Calculated properties

crystal; space group; case; method; remark; result
PbSnBi₂; No. 160; -; optB88-vdW; -; "density of electronic states g(E) within roughly 0.2 eV on either side of the Fermi level 0.537 states/eV per atom; Fermi velocity averaged over the Fermi surface 9.888 10⁵ m/s"
CoNi₃Al₄; No. 166; -; GGA-PBEsol; -; density of electronic states g(E) within roughly 0.2 eV on either side of the Fermi level 0.487 states/eV per atom
MoGeSi; I4mm; +1.5% uniaxial strain along [110]; GGA-PBEsol; doubtful; density of electronic states g(E) within roughly 0.2 eV on either side of the Fermi level 0.134 states/eV per atom
CrSe₂; -; freestanding sheet, uniaxial strain of +4% in the sheet plane, transverse to the shortest primitive vector; LDA; -; "density of electronic states g(E) within roughly 0.2 eV on either side of the Fermi level 0.875 states/eV per atom; spin polarization P close to the Fermi level 88.12 %; largest single-site spin moment (m_max) 2.289 Bohr magnetons; strain energy E_s 8.474 meV per atom; uniaxial stress as force per unit width (positive for tension) 1.986 N/m"
Au₂PdAg; No. 216; keeping the Au₂NiAg lattice; GGA-PBE; -; "density of electronic states g(E) within roughly 0.2 eV on either side of the Fermi level 0.292 states/eV per atom; Fermi velocity averaged over the Fermi surface 9.369 10⁵ m/s"
LaB₆; No. 221; keeping the SrB₆ lattice; TPSS; -; density of electronic states g(E) within roughly 0.2 eV on either side of the Fermi level 0.131 states/eV per atom
Ag₃BO₃; No. 155; -; GGA-PBEsol; doubtful: the average over energy may be far from the value at the Fermi level itself, and can even change the other way; density of electronic states g(E) within roughly 0.2 eV on either side of the Fermi level 0.240 states/eV per atom
PtPd₂Ni; No. 25; -; GGA-PBEsol; -; "density of electronic states g(E) within roughly 0.2 eV on either side of the Fermi level 1.618 states/eV per atom; Fermi velocity averaged over the Fermi surface 2.491 10⁵ m/s; spin polarization P close to the Fermi level -43.81 %; largest single-site spin moment (m_max) 0.828 Bohr magnetons"
WPtNi; No. 44; sheared by +3.6% between the [001] and [100] axes; GGA-PBE; -; "density of electronic states g(E) within roughly 0.2 eV on either side of the Fermi level 0.582 states/eV per atom; Fermi velocity averaged over the Fermi surface 4.572 10⁵ m/s"
hcp Cd; -; -; GGA-PBEsol; -; "density of electronic states g(E) within roughly 0.2 eV on either side of the Fermi level 0.228 states/eV per atom; Fermi velocity averaged over the Fermi surface 13.89 10⁵ m/s"
Ta₃CN₂; No. 38; biaxially strained by +1.5% in the (010) plane; GGA-PBEsol; doubtful: the average over energy may be far from the value at the Fermi level itself, and can even change the other way; density of electronic states g(E) within roughly 0.2 eV on either side of the Fermi level 0.219 states/eV per atom
Hf₂CS₂; No. 139; -; LDA; doubtful; density of electronic states g(E) within roughly 0.2 eV on either side of the Fermi level 0.088 states/eV per atom